Calculated properties

Within r2SCAN+rVV10, CaY<sub>2</sub>Te<sub>4</sub> [#10] is found to have a formation energy from the elements of -1.74 eV/atom.